GGA-PBEsol gives LiGe (space group Cmcm) a bulk elastic modulus of 41 GPa.
r²SCAN predicts that Zn(NH2)Cl (space group I4mm) has a bulk elastic modulus of 14 GPa.
HSE predicts that CuAu2TaTe4 (space group P-42m) has an enthalpy of formation of -0.35 eV per atom.
r²SCAN predicts that MgTaN2 (space group R-3m) has an enthalpy of formation of -1.27 eV per atom.